Computed values

Task: estimate the DD-RSH-CAM result for Pd on In's site in In3AlAs4 (space group P-43m) (an ordered alloy).
Answer: nearest-neighbour Pd–As distance, charge state +1 2.44 angstrom, off-center distance of the Pd dopant, charge state +1 0.09 angstrom, nearest-neighbour Pd–As distance, charge state 0 2.42 angstrom, off-center distance of the Pd dopant, charge state 0 0.28 angstrom, nearest-neighbour Pd–As distance, charge state -1 2.46 angstrom and off-center distance of the Pd dopant, charge state -1 0.02 angstrom